Computed values

* clean (110) surface of tungsten, HfCl4 adsorbed on a full inhibitor layer of 1-hexyne (bound by BuCCH → C6H9* + ½ H2; 5.4 per nm²), less one molecule per cell,, surface cell area 1.48 nm², p = 10 Pa: transition-state theory on rev-vdW-DF2//r2SCAN+rVV10 (remark: not checked against measurements; with estimated vibrations) log10 of the equilibrium site occupancy (fraction of sites) by the intact molecule at 250 °C, neglecting reactions -10.4